DFT results

trigonal FeZrCl₆ [P3̄1c] by r²SCAN+rVV10 → net spin moment 0.0 μ_B/atom
Li5TlS4 [P-3m1] by PBEsol → net spin moment 0.0 μ_B/atom
tetragonal Ce₂NiN₂ [I4/mmm] by r2SCAN → net spin moment 0.0 μ_B/atom
trigonal Li₂Fe(SO₄)₂ [P3̄] by r²SCAN+U (remark: the magnetic order is undecided) → net spin moment 0.3 μ_B/atom